DFT results

* Ba2ZnSb2 (010) [Ibam] on top of RbTbSe2 (0001) [R-3m]: r2SCAN+rVV10 work of separation 0.255 J/m², shortest distance across 3.60 Å, interface dipole 0.763 eV
* InGaP2 (001) [P-4m2] [zincblende (100)]/MgS (100) [Fm-3m] heterointerface: r2SCAN+rVV10 with HSE06 band edges valence offset (film less substrate) 1.73 eV, conduction offset (film less substrate) -0.319 eV